Simulation summary

amorphous SiO2 with 4.1 OH per nm², band of the antisymmetric deformation of CH3 bonded to C (mixed with the scissor of CH2 bonded to C and N; 3 modes per cell) at the reacting site after the step O-H* + (O)2Hf(NEtMe)2* → (O)3Hf(NEtMe)* + HNEtMe (earlier: Hf(NEtMe)4 binds at O-H and loses NEtMe as HNEtMe, then the grafted group loses NEtMe as HNEtMe to another O-H), 1.5 nm² cell by r2SCAN+rVV10 (remark: one small patch, and a learned potential made the glass; the product may have lower forms) -> fraction of the band's vibrational character from the assigned motion 54 %
amorphous InGaZnO₄ surface carrying 6.9 × 10¹⁴ OH/cm², band of the rock of CH3 bonded to Al (the lower in wavenumber of 2 such; 2 modes per cell) at the reacting site before the step O-H* + O-AlMe2* → (O)2AlMe* + CH4 (earlier: AlMe3 monomer binds at O-H and loses Me as CH4), simulation cell of 1.2 nm² by r2SCAN+rVV10 (remark: one small patch, and a learned potential made the glass; noisy force constants) -> fraction of the band's vibrational character from the assigned motion 63 %
β-Si3N4(0001) with 6.0 NH2 and 6.0 NH per nm², band of the bend of NH bonded to Hf and Si (mixed with the motion of the slab's own bonds; one mode per cell) at the reacting site before the step N-Hf(NH2)(NMe2)2* + NH3 → N-Hf(NH2)2(NMe2)* + HNMe2 (earlier: Hf(NMe2)4 binds at N-H and loses NMe2 as HNMe2, then NH3 replaces the grafted group's NMe2 with NH2, releasing HNMe2), 1.5 nm² cell by r2SCAN+rVV10 -> fraction of the band's vibrational character from the assigned motion 42 %
clean Ir(111) surface, band of the skeletal bend at N bonded to two C and two Ir (mixed with the rock of CH3 bonded to N; the highest in wavenumber of 3 such; one mode per cell) at the reacting site after the step Hf(NMe2)4 → Hf(NMe2)3* + NMe2*, simulation cell of 1.0 nm² by r2SCAN+rVV10 (remark: the product may have lower forms) -> fraction of the band's vibrational character from the assigned motion 39 %